DFT results

Crystal  Space group  Theory  Result
In₂Mn₃F₈  C2/m, no. 12  r2SCAN+U+rVV10  mean Mn on-site force constant 172 N/m; mean In on-site force constant 51 N/m; mean F on-site force constant 78 N/m
Nb₃ZrO₆  R-3, no. 148  r²SCAN  mean Zr on-site force constant 350 N/m; mean Nb on-site force constant 399 N/m; mean O on-site force constant 203 N/m
Ni₄ZnO₈  R-3m, no. 166  r2SCAN+U  mean Zn on-site force constant 126 N/m; mean Ni on-site force constant 502 N/m; mean O on-site force constant 251 N/m
black phosphorus (P)  -  r2SCAN+rVV10  mean P on-site force constant 193 N/m
SrK₃Rb₃I₈  R-3m, no. 166  r2SCAN+rVV10  mean Rb on-site force constant 27 N/m; mean K on-site force constant 26 N/m; mean Sr on-site force constant 64 N/m; mean I on-site force constant 30 N/m
IrSiS  P2₁/c, no. 14  r²SCAN  mean Ir on-site force constant 330 N/m; mean Si on-site force constant 256 N/m; mean S on-site force constant 195 N/m
V₂Sr₃O₆  P-1, no. 2  r2SCAN+U  mean Sr on-site force constant 130 N/m; mean V on-site force constant 299 N/m; mean O on-site force constant 155 N/m
Sn₂Ca₆NH  Fm-3m, no. 225  r²SCAN  mean Ca on-site force constant 82 N/m; mean Sn on-site force constant 62 N/m; mean N on-site force constant 144 N/m; mean H on-site force constant 31 N/m
Ba₂CuAs₂O₈  C2/m, no. 12  r²SCAN  mean Ba on-site force constant 95 N/m; mean Cu on-site force constant 226 N/m; mean As on-site force constant 790 N/m; mean O on-site force constant 246 N/m
Mn₄Nd₈Ba₅O₂₁  I4/m, no. 87  r2SCAN+U  mean Ba on-site force constant 77 N/m; mean Nd on-site force constant 240 N/m; mean Mn on-site force constant 176 N/m; mean O on-site force constant 124 N/m
Ga₃Nb₂Hf₃  P6₃/mcm, no. 193  r²SCAN  mean Hf on-site force constant 154 N/m; mean Nb on-site force constant 202 N/m; mean Ga on-site force constant 153 N/m
Ba₂As₆O₁₁  P1, no. 1  r²SCAN  mean Ba on-site force constant 80 N/m; mean As on-site force constant 389 N/m; mean O on-site force constant 214 N/m
Ag₂BaSiSe₂S₂  C2, no. 5  r2SCAN+rVV10  mean Ag on-site force constant 49 N/m; mean Ba on-site force constant 62 N/m; mean Si on-site force constant 270 N/m; mean Se on-site force constant 124 N/m; mean S on-site force constant 134 N/m
LaCu3Co4O12  Im-3  r2SCAN+U  mean La on-site force constant 267 N/m; mean Cu on-site force constant 384 N/m; mean Co on-site force constant 407 N/m; mean O on-site force constant 258 N/m
ZnNiTiO4  Imma  r2SCAN+U  mean Zn on-site force constant 163 N/m; mean Ni on-site force constant 214 N/m; mean Ti on-site force constant 299 N/m; mean O on-site force constant 210 N/m
Al₂ZnS₄  I-4, no. 82  r²SCAN  mean Zn on-site force constant 107 N/m; mean Al on-site force constant 211 N/m; mean S on-site force constant 162 N/m
Cu₂O  I4₁/amd, no. 141  r²SCAN  mean Cu on-site force constant 137 N/m; mean O on-site force constant 218 N/m
CrMnAsO₆  P4₂nm, no. 102  r2SCAN+U  mean Mn on-site force constant 449 N/m; mean Cr on-site force constant 398 N/m; mean As on-site force constant 485 N/m; mean O on-site force constant 282 N/m
CuTlSe  P4/nmm, no. 129  r2SCAN+rVV10  mean Tl on-site force constant 30 N/m; mean Cu on-site force constant 34 N/m; mean Se on-site force constant 81 N/m
Sn₂TiBa₃O₉  P-3m1, no. 164  r²SCAN  mean Ba on-site force constant 121 N/m; mean Ti on-site force constant 277 N/m; mean Sn on-site force constant 402 N/m; mean O on-site force constant 164 N/m
AuSr₂As  Fm-3m, no. 225  r2SCAN+rVV10  mean Sr on-site force constant 63 N/m; mean Au on-site force constant 30 N/m; mean As on-site force constant 61 N/m
BaSrTa2O7  Immm  r²SCAN  mean Ba on-site force constant 98 N/m; mean Sr on-site force constant 116 N/m; mean Ta on-site force constant 507 N/m; mean O on-site force constant 207 N/m
CaBiO₅P  P-1, no. 2  r²SCAN  mean Ca on-site force constant 113 N/m; mean Bi on-site force constant 246 N/m; mean P on-site force constant 990 N/m; mean O on-site force constant 287 N/m
ZrS2  P63mc  r2SCAN+rVV10  mean Zr on-site force constant 170 N/m; mean S on-site force constant 127 N/m
BaZn3(BO3)2F2  P-3  r²SCAN  mean Ba on-site force constant 74 N/m; mean Zn on-site force constant 184 N/m; mean B on-site force constant 621 N/m; mean O on-site force constant 336 N/m; mean F on-site force constant 78 N/m
CdTlCl₃  Pnma, no. 62  r2SCAN+rVV10  mean Tl on-site force constant 26 N/m; mean Cd on-site force constant 89 N/m; mean Cl on-site force constant 56 N/m
Zn4P6N12Se  I-43m  r²SCAN  mean Zn on-site force constant 150 N/m; mean P on-site force constant 781 N/m; mean N on-site force constant 458 N/m; mean Se on-site force constant 142 N/m
VO₂  C2/c, no. 15  r2SCAN+U  mean V on-site force constant 505 N/m; mean O on-site force constant 239 N/m
HfZnMgO₄  Imma, no. 74  r²SCAN  mean Mg on-site force constant 176 N/m; mean Zn on-site force constant 138 N/m; mean Hf on-site force constant 399 N/m; mean O on-site force constant 207 N/m
α-V₂Pb₃O₈  -  r²SCAN  mean Pb on-site force constant 85 N/m; mean V on-site force constant 761 N/m; mean O on-site force constant 202 N/m
Sr₂NiSe₃O₉  P-1, no. 2  r2SCAN+U  mean Sr on-site force constant 99 N/m; mean Ni on-site force constant 179 N/m; mean Se on-site force constant 571 N/m; mean O on-site force constant 224 N/m
AlAsO₄  Cmmm, no. 65  r²SCAN  mean Al on-site force constant 331 N/m; mean As on-site force constant 588 N/m; mean O on-site force constant 316 N/m